DFT results

Calculations on a Bi atom occupying a Pb lattice site (site 4 of 7) in Pb₇S₃SeTe₃ (Cm) (substituted fraction x = 1/21) with DFT-r2SCAN yield a unit-cell parameter a of 7.643 Å, a b of 4.388 Å, a unit-cell parameter c of 25.52 Å, an avg. dopant–NN distance (6 neighbors) of 2.941 Å and an atomic volume change ΔΩ/Ω_0 of 0.072 %.
Calculations on Mg substituting for Fe in FeIr3 (Pm-3m) (1 in 8) with DFT-PBEsol (remark: doubtful: the cells may be in different spin or electronic states, so their differences needn't come from the stated change) yield a unit-cell parameter a of 3.775 Å, an avg. dopant–NN distance (12 neighbors) of 2.719 Å and an atomic volume change ΔΩ/Ω_0 of 2.620 %.
With DFT-r2SCAN, we obtain for LiNbO2 (R3m) a unit-cell parameter a of 2.896 Å and a unit-cell parameter c of 15.90 Å.
Calculations on Sc substituting for Sr in layered perovskite Sr2RuO4 (I4/mmm) (1 in 10) with DFT-r2SCAN yield a unit-cell parameter a of 3.861 Å, a unit-cell parameter c of 12.66 Å, an avg. dopant–NN distance (9 neighbors) of 2.592 Å and an atomic volume change ΔΩ/Ω_0 of -0.546 %.
Calculations on Cs substituting for Fr in FrScSe2 (P63/mmc) (1 in 8) with DFT-r2SCAN yield a unit-cell parameter a of 4.062 Å, a unit-cell parameter c of 16.79 Å, an avg. dopant–NN distance (6 neighbors) of 3.592 Å and an atomic volume change ΔΩ/Ω_0 of -0.345 %.
With DFT-r2SCAN, we obtain for HfO (P-62m) (remark: doubtful) a unit-cell parameter a of 5.209 Å and a unit-cell parameter c of 3.175 Å.
Calculations on a Ru atom occupying a Bi lattice site (6-fold site) in BiO₂ (P1̄) (substituted fraction x = 1/12) with DFT-r2SCAN yield a unit-cell parameter a of 5.104 Å, a b of 5.578 Å, a unit-cell parameter c of 6.699 Å, an avg. dopant–NN distance (6 neighbors) of 1.960 Å and an atomic volume change ΔΩ/Ω_0 of -2.111 %.
Calculations on Al₅Ti₆W (Cmmm) with DFT-r2SCAN yield a unit-cell parameter a of 4.106 Å, a b of 12.51 Å, a unit-cell parameter c of 7.513 Å, a mass density of 5.217 g/cm³, a mean distance to the closest neighbouring atom of 2.760 Å and a shortest interatomic distance of 2.729 Å.
With DFT-r2SCAN, we obtain for Ca substituting for Ba (9-fold site) in Ba5V5O14 (P-3m1) (1 in 5) a unit-cell parameter a of 5.718 Å, a unit-cell parameter c of 12.06 Å, an avg. dopant–NN distance (9 neighbors) of 2.779 Å and an atomic volume change ΔΩ/Ω_0 of -1.654 %.
With DFT-r2SCAN, we obtain for N substituting for O in SrCu2O2 (I41/amd) (12.5% N) a unit-cell parameter a of 5.472 Å, a unit-cell parameter c of 9.865 Å, an avg. dopant–NN distance (2 neighbors) of 1.798 Å and an atomic volume change ΔΩ/Ω_0 of 0.792 %.
With DFT-r2SCAN, we obtain for a Sb atom occupying a Sn lattice site in ordered Sn₀.₁₂₅Ge₀.₆₂₅Si₀.₂₅ (I4̄) (substituted fraction x = 1/5) a unit-cell parameter a of 5.743 Å, a unit-cell parameter c of 11.41 Å, an avg. dopant–NN distance (4 neighbors) of 2.659 Å and an atomic volume change ΔΩ/Ω_0 of 0.759 %.
Calculations on a Sc atom occupying a Ta lattice site in A15 AuTa₃ (Pm3̄n) (substituted fraction x = 1/24) with DFT-r2SCAN yield a unit-cell parameter a of 5.216 Å, an avg. dopant–NN distance (14 neighbors) of 3.050 Å and an atomic volume change ΔΩ/Ω_0 of 0.372 %.
Calculations on InBi (P2/m) with DFT-r2SCAN yield a unit-cell parameter a of 3.360 Å, a b of 5.211 Å, a unit-cell parameter c of 3.420 Å, a mass density of 8.979 g/cm³, a mean distance to the closest neighbouring atom of 3.360 Å and an average distance from In to its 12 nearest neighbors of 3.490 Å.
With DFT-r2SCAN, we obtain for Ag9Ga2Sn16 (I4mm) (middle pair) a unit-cell parameter a of 9.545 Å, a unit-cell parameter c of 13.67 Å and a shortest Ga–Ga distance of 3.956 Å.
With DFT-r2SCAN, we obtain for a Na atom occupying a Mg lattice site in orthorhombic MgO₃Si perovskite (substituted fraction x = 1/8) a unit-cell parameter a of 4.951 Å, a b of 6.895 Å, a unit-cell parameter c of 4.804 Å, an avg. dopant–NN distance (8 neighbors) of 2.289 Å and an atomic volume change ΔΩ/Ω_0 of 0.919 %.
With DFT-r2SCAN, we obtain for CrN₅Ti₂Zr₂ (I4mm) (remark: not the ground state) a unit-cell parameter a of 3.120 Å and a unit-cell parameter c of 21.77 Å.
Calculations on AlAuMoTi (Pmmm) with DFT-r2SCAN yield a unit-cell parameter a of 3.423 Å, a b of 4.108 Å and a unit-cell parameter c of 4.429 Å.
Calculations on a P atom occupying a N lattice site (site 3 of 3) in ordered W₀.₂Mo₀.₈N (P6̄m2) (substituted fraction x = 1/20) with DFT-r2SCAN yield a unit-cell parameter a of 2.885 Å, a unit-cell parameter c of 14.38 Å, an avg. dopant–NN distance (6 neighbors) of 2.341 Å and an atomic volume change ΔΩ/Ω_0 of 2.602 %.
With DFT-r2SCAN, we obtain for As substituting for Te (site 2 of 2) in Ge2SeTe (Cm) (12.5% As) a unit-cell parameter a of 7.624 Å, a b of 4.000 Å, a unit-cell parameter c of 13.63 Å, an avg. dopant–NN distance (6 neighbors) of 2.839 Å and an atomic volume change ΔΩ/Ω_0 of -2.495 %.
With DFT-r2SCAN, we obtain for MoZn₃ (Pm3̄m) a unit-cell parameter a of 3.826 Å.
Calculations on MoTaW₂ (P4mm) with DFT-r2SCAN yield a unit-cell parameter a of 3.190 Å and a unit-cell parameter c of 6.397 Å.
With DFT-r2SCAN, we obtain for La₂Mg₄PdPt (Amm2) a unit-cell parameter a of 8.324 Å, a b of 4.337 Å, a unit-cell parameter c of 10.47 Å, a mass density of 5.946 g/cm³, a mean distance to the closest neighbouring atom of 2.842 Å and a shortest interatomic distance of 2.795 Å.
With DFT-HSE06, we obtain for a Si atom occupying a Bi lattice site in Al₂Bi₂O₇Sr (R32) (substituted fraction x = 1/8) a unit-cell parameter a of 5.402 Å, a unit-cell parameter c of 23.50 Å, an avg. dopant–NN distance (3 neighbors) of 1.633 Å and an atomic volume change ΔΩ/Ω_0 of -1.233 %.
With DFT-PBEsol, we obtain for FeGa₅Ru₄ (P4/mmm) a unit-cell parameter a of 2.979 Å, a unit-cell parameter c of 14.73 Å, a mass density of 10.28 g/cm³, a mean distance to the closest neighbouring atom of 2.561 Å and a shortest interatomic distance of 2.522 Å.